Computed values

When CsRbLi4As2 (Pmm2) is calculated with DFT-PBEsol, the E$_{f}$ is -0.58 eV per atom.